DFT results

When Cs2NaCaBr5 (Cmc21) is calculated with r2SCAN+rVV10, the mh* along a is 5.2 mₑ and the mh* (∥ b) is 23 mₑ.
We ran r2SCAN shifted to the HSE06 gap on CaMnOS (Pnma) and found that its absorption threshold for vertical transitions at α = 1 μm⁻¹ is 3.78 eV, its computed E_onset − Eg is 0.06 eV, its absorption threshold for vertical transitions at α = 10 μm⁻¹ is 4.00 eV, its α_dir(589 nm) is 0.00 per μm and its limiting efficiency of a 0.5-micrometre-thick solar cell based on the direct absorption spectrum is 0.3 %.
We ran r2SCAN+rVV10 on AgSrSb2 (Pnma, #62) and found that its dNN(Ag–Sb) is 2.81 angstrom, its minimum Sb–Sb interatomic distance is 2.92 angstrom and its dNN(Sr–Sb) is 3.37 angstrom.
When MnFeTe2 (P-4m2) is calculated with r2SCAN+rVV10, the EFG tensor eigenvalue Vzz for Te is -7.08 ×10²¹ V/m² and the quadrupole asymmetry parameter for tellurium is 0.85.
When RhNiTiMg (F-43m, #216) is calculated with DFT-r2SCAN, the Im ε_inter at ħω = 3 eV is 17 and the Im ε_inter at ħω = 5 eV is 7.8.
We ran DFT-HSE06 on Al7GaLa8O24 (Pm-3m, #221) and found that its computed band-gap energy (incl. SOC) is 4.83 eV.
When AgZn4Al2 (R-3m) is calculated with DFT-r2SCAN, the 4d-projected electron count per Ag site in the occupied bands is 9.9, the band center ε_4d − EF of occupied Ag states is -5.36 eV, the 3d-projected electron count per Zn site in the occupied bands is 10, the band center ε_3d − EF of occupied Zn states is -7.79 eV, the 3p-projected electron count per Al site in the occupied bands is 2.5 and the band center ε_3p − EF of occupied Al states is -4.23 eV.
When Zn2Zr2Sc (P4/mbm, #127) is calculated with DFT-r2SCAN, the atomic volume is 19.9 Å^3/atom.
When ScPbRbBr6 (P-31c, #163) is calculated with r2SCAN shifted to the HSE06 gap with spin–orbit coupling, the no(589 nm) is 2.00 and the refractive index at 589 nm for light polarized along c is 1.90.
When LaPd5In2 (Immm) is calculated with DFT-r2SCAN, the Im ε_inter at ħω = 3 eV is 12 and the Im ε_inter at ħω = 5 eV is 6.3.
We ran DFT-r2SCAN on Ni2Zr9P4 (P4/mbm, #127) (remark: metallic, and in good metals electrons carry most of the heat) and found that its B/G is 1.76, its P-wave velocity VP is 6.23 km/s, its transverse acoustic velocity is 3.54 km/s, its Debye-averaged speed of sound is 3.94 km/s, its Debye temperature is 449 K and its lower limit of lattice thermal conductivity is 1.1 W/mK.
When Ga4Ti3 (I4/mmm, #139) is calculated with DFT-r2SCAN, the bare plasma frequency ωpl is 3.56 eV, the Fermi-surface rms average of vF is 3.33 ×10⁵ m/s, the product of resistivity and mean free path is 13.9 ×10⁻¹⁶ Ω m², the minimum unscreened plasma frequency is 3.01 eV, the maximum plasma energy ħω_p is 4.47 eV and the product of resistivity and electron mean free path along the most favourable axis is 9.45 ×10⁻¹⁶ Ω m².
When YCrOSe2 (C2/m) is calculated with DFT-r2SCAN, the maximum spin moment within an atomic sphere is 2.88 μ_B.
When IrNi3Co6 (P21/m, #11) is calculated with DFT-r2SCAN, the computed band gap is 0.00 eV.
We ran DFT-r2SCAN on klockmannite CuSe (P63/mmc) and found that its mass density is 5.95 g/cc. In experiments on CuSe (P63/mmc), the density is 6 g/cm³.
We ran r2SCAN+rVV10 on SnP2O3Cl8 (P-1) and found that its energy offset between the first and second valence bands is 0.04 eV.